Computed values

At the HSE06 + transition-state theory with a kT/h prefactor level, a Si dangling bond (Si_2O≡Si•) near the interface of the HfO2/SiO2 stack with Si(001) (model 2) (0.5 Å into the Si from interface 4, the lower (001) face of Si against SiO2, total charge 0, reaction: Si-H → H in one of that atom's back bonds) (remark: one path at one site in one model; this method missed its lab check) shows a log10(k_forward [s⁻¹]), ZPE included, at 125 °C of -12.2 and a log10(k_forward [s⁻¹]), ZPE included, at 400 °C of -1.7.
At the r2SCAN + transition-state theory with a kT/h prefactor level, a Ga dangling bond back-bonded to three N atoms near the interface of SiO2 on the polar faces of Al0.25Ga0.75N (0.6 Å into the Al0.25Ga0.75N from interface 1, the metal face, (0001), of Al0.25Ga0.75N against SiO2, total charge 0, reaction: Ga-F + H2O → Ga-OH + HF) (remark: one path at one site in one model; not checked against measurements) shows a log10(k_forward [s⁻¹]), ZPE included, at 125 °C of -1.5 and a log10(k_forward [s⁻¹]), ZPE included, at 400 °C of 4.6.
At the r2SCAN + transition-state theory with a kT/h prefactor level, threefold-coordinated Si with back bonds to one Ge, one O and one Si near the interface of HfO2/SiO2 on Si-strained Si0.5Ge0.5(001) (0.7 Å into the Si0.5Ge0.5 from interface 1, the upper (001) face of Si0.5Ge0.5 against SiO2, total charge 0, reaction: Si-H → H in one of that atom's back bonds) (remark: one path at one site in one model; the same calculation in HSE06 missed its lab check) shows a log10(k_forward [s⁻¹]), ZPE included, at 125 °C of -13.3 and a log10(k_forward [s⁻¹]), ZPE included, at 400 °C of -2.3.
According to HSE06 + transition-state theory with a kT/h prefactor, a triply O-backbonded Ge dangling bond near the interface of nitrogen-incorporated GeO2 on Ge(001) (5.1 Å into the amorphous GeO2 from interface 1, total charge 0, reaction: Ge• + HF → Ge-F + H) (remark: one path at one site in one model; the released atom ends up bonded, not free; an end point may not be fully relaxed; more than one step, with one saddle converged; not checked against measurements) has a log10(k_forward [s⁻¹]), ZPE included, at 125 °C of -6.6 and a log10(k_forward [s⁻¹]), ZPE included, at 400 °C of 1.6.
At the r2SCAN + transition-state theory with a kT/h prefactor level, near-interfacial oxygen vacancy in the Al2O3/Si(001) system (2.8 Å into the amorphous Al2O3 from interface 1, the upper (001) face of Si against Al2O3, total charge 0, reaction: the O vacancy + H2 → 2 H on its cations) (remark: one path at one site in one model; not checked against measurements) shows a log10(k_forward [s⁻¹]), ZPE included, at 125 °C of 4.5, a log10(k_forward [s⁻¹]), ZPE included, at 400 °C of 8.2, a base-10 logarithm of the reverse rate constant (s⁻¹) including zero-point energy at 125 °C of -10.0 and a base-10 logarithm of the reverse rate constant (s⁻¹) including zero-point energy at 400 °C of -0.4.
At the r2SCAN+rVV10 + transition-state theory with a kT/h prefactor level, an N dangling bond (backed by two Si) near the interface of nitrided SiO2 on Si(110) (0.3 Å into the amorphous SiO2 from interface 2, total charge 0, reaction: N-H + H′2 → N-H′ + HH′) (remark: one path at one site in one model; the same calculation in HSE06 missed its lab check) shows a log10(k_forward [s⁻¹]), ZPE included, at 125 °C of -27.1, a log10(k_forward [s⁻¹]), ZPE included, at 400 °C of -10.5, a base-10 logarithm of the reverse rate constant (s⁻¹) including zero-point energy at 125 °C of -27.1 and a base-10 logarithm of the reverse rate constant (s⁻¹) including zero-point energy at 400 °C of -10.5.
At the HISS + transition-state theory with a kT/h prefactor level, an N DB with three Ga back bonds near the HfO2/(0001) GaN interface (1.2 Å into the GaN from interface 2, the N face, (000-1), of GaN against HfO2, total charge 0, reaction: N• + H2 → N-H + H) (remark: one path at one site in one model; the released atom ends up bonded, not free; not checked against measurements) shows a log10(k_forward [s⁻¹]), ZPE included, at 125 °C of 9.8 and a log10(k_forward [s⁻¹]), ZPE included, at 400 °C of 11.3.
According to HISS + transition-state theory with a kT/h prefactor, an S vacancy near the interface of amorphous HfO2 on monolayer MoS2 (1.5 Å into the monolayer MoS2 from interface 1, total charge +2, reaction: H in the S vacancy + H on a nearby anion → the vacancy + H2) (remark: one path at one site in one model; the H2 is bound to the site; not checked against measurements) has a log10(k_forward [s⁻¹]), ZPE included, at 125 °C of 8.8 and a log10(k_forward [s⁻¹]), ZPE included, at 400 °C of 10.7.
At the r2SCAN + transition-state theory with a kT/h prefactor level, a Si3≡Si• dangling bond near the HfO2/Si(001) interface (0.7 Å into the Si from interface 2, the lower (001) face of Si against HfO2, total charge 0, reaction: Si-H → bare Si + H on a nearby anion) (remark: one path at one site in one model; the same calculation in HSE06 missed its lab check) shows a log10(k_forward [s⁻¹]), ZPE included, at 125 °C of -1.3, a log10(k_forward [s⁻¹]), ZPE included, at 400 °C of 4.7, a base-10 logarithm of the reverse rate constant (s⁻¹) including zero-point energy at 125 °C of 4.6 and a base-10 logarithm of the reverse rate constant (s⁻¹) including zero-point energy at 400 °C of 8.2.